Simulation summary

At the detailed balance with unit sticking on optB88-vdW//rev-vdW-DF2 level, SiO adsorbed on Si-terminated TaSi2(10-12) (remark: the same calculation in rev-vdW-DF2 missed its lab check on binding energies) shows a lg(k_des/s⁻¹) at T = 200 °C of -10.2, a lg(k_des/s⁻¹) at T = 300 °C of -5.6 and a lg(k_des/s⁻¹) at T = 400 °C of -2.3.

At the r²SCAN level, gold on the silver sublattice at the γus configuration for (111) slip by 1/6[11-2] in Ag (metallic silver) (Fm-3m, No. 225) (remark: not checked against measurements) shows a segregation energy at the site closest to the fault plane (negative = bound) of 0.000 eV and a Δγ per 1% of sites (dilute random solution estimate) of 0.1 mJ/m².

According to ωB97M-V//ωB97X-D3(BJ), the gas-phase dissociation InCl2(NEt2)⁺ → InCl2 + NEt2⁺ (rearranged) (remark: not checked against measurements; the ion is at best metastable) has a dissociation energy (T = 0 K) of -0.27 eV.

At the r²SCAN+rVV10 level, the Ti adatom on free-standing monolayer SnS (puckered) (remark: the same atoms are lower as another defect; one charge is never the lowest in HSE06 (negative U); such values missed their lab check) shows a donor level (+/0) above Ev of 1.16 eV, a donor level (+/0) below Ec of 0.71 eV and a CTL (+1/0) w.r.t. vacuum of -3.80 eV.